Calculated properties

Nd3Ni6Si2 (space group Im-3m, no. 229) was studied in DFT (r2SCAN), where its elastic constant C11 equals 177 GPa, its elastic constant C12 equals 82.6 GPa and its elastic constant C44 equals 71.4 GPa.